Simulation summary

Crystal & System & Functional & Remark & Contact hyperfine parameter for O-17 [MHz] & Smallest-magnitude principal value of the ¹⁷O hyperfine tensor [MHz] & ¹⁷O hyperfine principal value (intermediate in magnitude) [MHz] & Largest-magnitude ¹⁷O A-tensor principal component [MHz] \\
\hline
reduced-density amorphous InGaZnO₄ (ρ = 4.75 g cm⁻³) & O atom (neighbours Zn at 1.89 Å (which has 4 O), Zn at 1.99 Å (4 O), Zn at 2.01 Å (4 O), In at 2.21 Å (5 O); 3.47 Å from the defect) at an O vacancy holding one H (charge 0; as H on metal; the missing O was bonded to 3 In; nearest metals In at 1.8 Å, In at 2.0 Å, In at 2.2 Å, Zn at 3.1 Å and Zn at 3.3 Å) & LAK on r²SCAN geometries & not checked against measurements; a learned potential made the glass; it may ionize in a larger cell; this form is never the stable one in HSE06 & -36.3 & -30.0 & -30.1 & -48.9 \\